{"compound": "a-InGaZnO4 (low density, 4.75 g/cc)", "system": "Ga atom (bonded to 4 O; 3.39 Å from the defect) at an O vacancy (charge 0; the missing O was bonded to 1 In, 1 Ga and 1 Zn; nearest metals Ga at 1.5 Å, In at 1.9 Å, Zn at 2.2 Å, Ga at 3.3 Å and Ga at 3.4 Å)", "method": "HSE06 on r²SCAN geometries", "remark": "such values missed their lab check; a learned potential made the glass", "⁷¹Ga quadrupolar coupling constant C_Q [MHz]": 33.7}
{"compound": "amorphous In-Ga-Zn oxide (In:Ga:Zn = 1:2:1)", "system": "Ga atom (neighbours O at 1.83, 1.84, 1.93, 1.96 and 2.20 Å; nearest metal Ga at 3.01 Å; 2.26 Å from the defect) at interstitial H (charge +1; as a hydroxyl; nearest metals Ga at 2.3 Å, Zn at 2.4 Å, Ga at 2.5 Å, Zn at 2.7 Å and Ga at 2.9 Å)", "method": "HSE06 on r²SCAN geometries", "remark": "such values missed their lab check; a learned potential made the glass", "⁷¹Ga quadrupolar coupling constant C_Q [MHz]": -12.2, "quadrupole asymmetry parameter η": 0.81}
{"compound": "amorphous In-Ga-Zn oxide (In:Ga:Zn = 5:1:6)", "system": "Ga atom (bonded to 4 O; 3.99 Å from the defect) at an O vacancy (charge +2; the missing O was bonded to 2 In and 2 Zn; nearest metals Zn at 1.9 Å, In at 2.2 Å, In at 2.3 Å, Zn at 2.6 Å and Ga at 3.2 Å)", "method": "LAK on r²SCAN geometries", "remark": "such values missed their lab check; a learned potential made the glass", "⁷¹Ga quadrupolar coupling constant C_Q [MHz]": 18.6}
{"compound": "amorphous In-Ga-Zn oxide (In:Ga:Zn = 1:1:2)", "system": "Ga atom (bonded to 4 O at 1.83 to 1.95 Å), defect-free, quenched sample 3", "method": "LAK on r²SCAN geometries", "remark": "such values missed their lab check; a learned potential made the glass", "⁷¹Ga quadrupolar coupling constant C_Q [MHz]": -27.3}
{"compound": "amorphous Ga2O3", "system": "Ga atom (bonded to 5 O; 2.39 Å from the defect) at an O vacancy (charge +2; the missing O was bonded to 3 Ga; nearest metals Ga at 2.1 Å, Ga at 2.4 Å, Ga at 3.0 Å, Ga at 3.2 Å and Ga at 3.5 Å)", "method": "LAK on r²SCAN geometries", "remark": "such values missed their lab check; a learned potential made the glass; the structure isn't a minimum in HSE06; includes a lasting rearrangement of the glass", "⁷¹Ga quadrupolar coupling constant C_Q [MHz]": 20.7}
{"compound": "amorphous oxide with a metal composition of In:Ga:Zn = 2:2:1", "system": "Ga atom (bonded to 6 O; 3.16 Å from the defect) at interstitial H (charge +1; as a hydroxyl; nearest metals Ga at 2.4 Å, Zn at 2.6 Å, In at 2.7 Å, Ga at 2.8 Å and In at 2.9 Å)", "method": "LAK on r²SCAN geometries", "remark": "such values missed their lab check; a learned potential made the glass", "⁷¹Ga quadrupolar coupling constant C_Q [MHz]": -3.1}
{"compound": "amorphous oxide with a metal composition of In:Ga:Zn = 2:1:2", "system": "Ga atom (with a share of the trapped electrons; neighbours O at 1.91, 1.96 and 1.99 Å; nearest metal Ga at 2.54 Å; 1.62 Å from the defect) at an O vacancy (charge 0; the missing O was bonded to 1 In and 2 Ga; nearest metals Ga at 1.6 Å, Ga at 1.6 Å, In at 2.7 Å, Ga at 3.2 Å and Zn at 3.3 Å)", "method": "HSE06 on r²SCAN geometries", "remark": "such values missed their lab check; a learned potential made the glass", "⁷¹Ga quadrupolar coupling constant C_Q [MHz]": 21.7, "quadrupole asymmetry parameter η": 0.74}
{"compound": "a-Ga-Zn-O (cation ratio Ga:Zn = 1:5)", "system": "Ga atom (neighbours O at 1.83, 1.83 and 1.87 Å; H at 1.61 Å; nearest metal Zn at 2.89 Å; 1.61 Å from the defect) at interstitial H (charge -1; as H on metal; nearest metals Ga at 1.6 Å, Zn at 2.0 Å, Zn at 2.8 Å, Zn at 2.9 Å and Zn at 3.1 Å)", "method": "LAK on r²SCAN geometries", "remark": "such values missed their lab check; a learned potential made the glass; usually not the lowest form at this charge; includes a lasting rearrangement of the glass", "⁷¹Ga quadrupolar coupling constant C_Q [MHz]": 11.4, "quadrupole asymmetry parameter η": 0.55}